Calculated properties

We ran HSE06@PBE on ordered SnSe1.25S0.75 in Cm (+1% strain applied along the [100] axis) and found that its calculated smallest direct gap is 1.027 eV.